First-principles data

La2MgO2Se2 in P-4m2, No. 115, at 300 K | r2SCAN | size of cubic forces relative to harmonic forces in per cent for classical thermal motion 16 | percentage of the inverse lifetime of heat-carrying phonons due to four-phonon collisions 8 | coherences' conductivity κ_C as a percentage of total lattice thermal conductivity 1